monoclinic TiPt3CuAg (Pm)
functional: DFT (PBEsol)
electronic DOS in a window of about ±0.4 eV centered on the Fermi energy: 0.431 states/eV per atom
TiPt3Ag2–TiPt3Cu2 mixing energy (Cmmm endmembers as reference): 17.70 meV/atom

monoclinic Co3NiGe8 (C2)
functional: hybrid DFT (HSE06)
electronic DOS in a window of about ±0.4 eV centered on the Fermi energy: 0.239 states/eV per atom

tetragonal PuCu2Si2 (I4/mmm), Cu-site Ni (Ni_{Cu}), 1 of 10 replaced
functional: DFT-LDA
remark: not the ground state
electronic DOS in a window of about ±0.4 eV centered on the Fermi energy: 1.475 states/eV per atom
spin polarization near the Fermi level: 78.91 %
total spin moment per cell: 25.14 μ_B
maximum atom-resolved spin moment: 4.729 μ_B

rhombohedral BaCa3Al8 (R3m), neutral Ba antisite on the Ca site (Ba_{Ca}) (next to 12 Al, 3 Ba and 1 Ca), periodic cell with 48 atoms
functional: mBEEF
electronic DOS in a window of about ±0.4 eV centered on the Fermi energy: 0.484 states/eV per atom

orthorhombic La8Pt5AuPb2 (Fmm2)
functional: DFT (r2SCAN)
electronic DOS in a window of about ±0.4 eV centered on the Fermi energy: 0.668 states/eV per atom
La4Au3Pb–La4Pt3Pb mixing energy (Pmm2 endmembers as reference): 5.274 meV/atom

monoclinic ScHf2Zn9 (C2/m), Zn-site Ga (Ga_{Zn}) (site 2 of 3), 1 of 27 replaced
functional: r²SCAN+SOC
electronic DOS in a window of about ±0.4 eV centered on the Fermi energy: 0.573 states/eV per atom

tetragonal Ga2SnBi2 (I4/mmm), Bi-site Ag (Ag_{Bi}), 1 of 10 replaced
functional: DFT (r2SCAN)
electronic DOS in a window of about ±0.4 eV centered on the Fermi energy: 0.470 states/eV per atom

hexagonal Cr4AuGeC2 (P-6m2), Cr-site Sb (Sb_{Cr}) (site 2 of 2), 1 of 16 replaced
functional: HSEsol
remark: doubtful: the cells may be in different spin or electronic states, so their differences needn't come from the stated change
electronic DOS in a window of about ±0.4 eV centered on the Fermi energy: 0.263 states/eV per atom
total spin moment per cell: 44.63 μ_B

tetragonal YZr2Ga9 (P4/mmm)
functional: DFT (r2SCAN)
remark: doubtful
electronic DOS in a window of about ±0.4 eV centered on the Fermi energy: 0.359 states/eV per atom

orthorhombic Pd5Ni4 (Immm), Ni-site Cu (Cu_{Ni}), doped with 8.33% copper
functional: DFT (PBEsol)
electronic DOS in a window of about ±0.4 eV centered on the Fermi energy: 1.450 states/eV per atom
spin polarization near the Fermi level: -54.34 %
total spin moment per cell: 13.21 μ_B
maximum atom-resolved spin moment: 0.865 μ_B

Mo2Cr3Fe (R-3m), neutral Cr vacancy, 24-atom cell
functional: DFT (r2SCAN)
remark: doubtful
electronic DOS in a window of about ±0.4 eV centered on the Fermi energy: 1.032 states/eV per atom
spin polarization near the Fermi level: 0.09 %
total spin moment per cell: 8.572 μ_B
maximum atom-resolved spin moment: 2.186 μ_B

hexagonal La2Zn6Ge3 (P-62m)
functional: BEEF-vdW
electronic DOS in a window of about ±0.4 eV centered on the Fermi energy: 0.198 states/eV per atom

rhombohedral Pt2Te3 (R-3m)
functional: LAK
electronic DOS in a window of about ±0.4 eV centered on the Fermi energy: 0.281 states/eV per atom

ZrPt6Cu (P4/mmm), neutral Pt-on-Zr antisite, 32-atom cell
functional: DFT (r2SCAN)
electronic DOS in a window of about ±0.4 eV centered on the Fermi energy: 0.839 states/eV per atom

monoclinic Pd5PtB4 (C2)
functional: DFT (PBEsol)
electronic DOS in a window of about ±0.4 eV centered on the Fermi energy: 0.156 states/eV per atom
Hill-averaged shear modulus GH: 64.74 GPa
Young's modulus E in the Hill approximation: 175.3 GPa
max. Γ phonon freq. (computed cell): 616.6 cm⁻¹
Pt3B2–Pd3B2 mixing energy (R-3c endmembers as reference): -8.444 meV/atom
Poisson's ratio (Voigt–Reuss–Hill average): 0.354

tetragonal Ti2WNi (P4/mmm), neutral W vacancy (V_{W}), periodic cell with 32 atoms
functional: DFT (r2SCAN)
electronic DOS in a window of about ±0.4 eV centered on the Fermi energy: 0.931 states/eV per atom